[rev-vdW-DF2] single C-for-Ti substitution 0.8 Å under the mixed Si–Ti termination of TiSi(210), a > c > b, C off-site after relaxation (remark: this method missed its lab check on pure metals; run without spin, though it may be magnetic; metastable, as the impurity lies lower away from the site): substitution energy E_subst with CH4 gas minus 2 H2 as the C source and solid Ti as the Ti sink = 4.91 eV, segregation energy ΔE_seg referenced to a like site 5.1 Å beneath the surface (negative values favour this site) = -0.56 eV
[BEEF-vdW on rescaled rev-vdW-DF2 geometries] single I_Sc defect 2.6 Å beneath the Sc-terminated ScSi(010) surface, axes labelled so that c < a < b (remark: the same calculation in rev-vdW-DF2 missed its lab check on pure metals): I_Sc defect formation energy with chemical potentials fixed by gas-phase HI minus ½ H2 for I and the elemental solid for Sc = 4.13 eV
[BEEF-vdW on rescaled rev-vdW-DF2 geometries] Ni substituting for one Ti atom 4.2 Å beneath the Si-terminated (021) surface of C49-TiSi2, setting with a < c < b (remark: the same calculation in rev-vdW-DF2 missed its lab check on pure metals; the real surface would probably be partly covered by its own adatoms): E_sub (Ni replacing Ti, vs. solid Ti and FM solid Ni) = 2.53 eV, segregation energy ΔE_seg referenced to a like site 4.5 Å beneath the surface (negative values favour this site) = 0.03 eV
[RPBE on r2SCAN geometries] Nb-site Bi in amorphous Ni60Nb40, mean across local environments, one per site (remark: not checked against measurements; a learned potential made the glass; only 2 sites gave a value): substitutional formation energy referenced to bulk Bi and bulk Nb = 1.04 eV
[BEEF-vdW on rescaled rev-vdW-DF2 geometries] TaSi2(10-12) slab with one Sc atom substituted at the Ta site 3.3 Å below its Si-terminated surface (remark: the same calculation in rev-vdW-DF2 missed its lab check on pure metals): substitution energy of Sc for Ta relative to bulk Sc and bulk Ta = 0.30 eV, segregation energy ΔE_seg referenced to a like site 4.2 Å beneath the surface (negative values favour this site) = -0.18 eV
[BEEF-vdW on rescaled rev-vdW-DF2 geometries] substitutional Mn atom in the top layer of Mo(111) (remark: the same calculation in rev-vdW-DF2 missed its lab check on pure metals): substitution energy E_sub (references: gas-phase Mn atom, bulk solid Mo) = -3.49 eV, segregation energy ΔE_seg referenced to a like site 5.2 Å beneath the surface (negative values favour this site) = -0.75 eV
[rev-vdW-DF2] one gallium atom incorporated on the nickel sublattice of NiSi at 5.0 Å below the Ni/Si-terminated (010) face, b < a < c setting (remark: this method missed its lab check on pure metals): energy to replace one nickel atom with gallium, referred to gaseous GaH3 less 3/2 H2 and to ferromagnetic solid nickel = 0.95 eV
[rev-vdW-DF2] single Pd-for-Ni substitution 4.2 Å under the mixed Al–Ni termination of NiAl(110) (remark: this method missed its lab check on pure metals): substitution energy ΔE_sub (Pd source: solid Pd, Ni sink: bulk ferromagnetic Ni) = -0.18 eV
[RPBE on rescaled rev-vdW-DF2 geometries] substitutional H at a lattice site 0.8 Å below the stepped Ru(10-15) surface, H displaced to one side of the vacant site, energy includes forming the vacancy (remark: the same calculation in rev-vdW-DF2 missed its lab check on pure metals; metastable, as the impurity lies lower away from the site): replacement energy of Ru by H, with ½ H2(g) as the H source and solid Ru as the Ru reservoir = 1.09 eV, segregation energy ΔE_seg referenced to a like site 3.9 Å beneath the surface (negative values favour this site) = -1.36 eV
[r2SCAN+rVV10 on rescaled rev-vdW-DF2 geometries] single Mo-for-Ru substitution 4.2 Å under the mixed Al–Ru termination of RuAl(110) (remark: the same calculation in rev-vdW-DF2 missed its lab check on pure metals; the slab may have a lower magnetic state): substitution energy of Mo for Ru relative to bulk Mo and bulk Ru = 1.13 eV
[BEEF-vdW on rescaled rev-vdW-DF2 geometries] Ag in place of one N atom in the top plane of the TiN(100) surface, Ag relaxes off the site (remark: the same calculation in rev-vdW-DF2 missed its lab check on pure metals): substitutional energy of Ag in place of N (Ag from bulk Ag, N to NH3 gas − 3/2 H2) = 1.98 eV, segregation energy ΔE_seg referenced to a like site 4.3 Å beneath the surface (negative values favour this site) = -5.98 eV
[RPBE on rescaled rev-vdW-DF2 geometries] Rh-doped W(100) (one substitutional dopant, site 1.5 Å below the surface) (remark: the same calculation in rev-vdW-DF2 missed its lab check on pure metals): substitution energy of Rh for W relative to bulk Rh and bulk W = 0.85 eV, segregation energy ΔE_seg referenced to a like site 4.6 Å beneath the surface (negative values favour this site) = 0.15 eV
[PBEsol on r2SCAN geometries] Ti-site In in amorphous Ti47N33O20, mean across local environments, one per site (remark: not checked against measurements; a learned potential made the glass): substitutional formation energy referenced to bulk In and bulk Ti = 5.28 eV
[RPBE on r2SCAN geometries] Mo-site Ge in amorphous Mo2C, mean across local environments, one per site (remark: not checked against measurements; a learned potential made the glass): substitutional formation energy referenced to bulk Ge and bulk Mo = 0.49 eV
[RPBE on rescaled rev-vdW-DF2 geometries] one substitutional sulfur atom on the molybdenum sublattice 2.4 Å below the hexagonal MoSi2(10-11) surface terminated by silicon, S shifts off the site during geometry optimization (remark: the same calculation in rev-vdW-DF2 missed its lab check on pure metals; metastable, as a structure with a displaced host atom lies over 1 eV lower): ΔE for host + H2S(g) → host with S replacing one Mo + H2(g) + Mo(s) = 4.08 eV, segregation energy ΔE_seg referenced to a like site 4.6 Å beneath the surface (negative values favour this site) = -0.31 eV
[BEEF-vdW on rescaled rev-vdW-DF2 geometries] Mo3Si(110) slab with one Pd atom substituted at the Mo site 2.4 Å below its Si-terminated surface (remark: the same calculation in rev-vdW-DF2 missed its lab check on pure metals): substitution energy of Pd for Mo relative to bulk Pd and bulk Mo = 0.98 eV, segregation energy ΔE_seg referenced to a like site 4.1 Å beneath the surface (negative values favour this site) = -0.36 eV